tausonite (SrTiO₃), shear strain of +2.25% between the [110] and [001] directions by HSE06+BSE → index of refraction at 589 nm (excitons included) 2.524 [observed: unstrained SrTiO3 (cubic perovskite, Pm-3m): refractive index 2.38 (single crystal, n0)]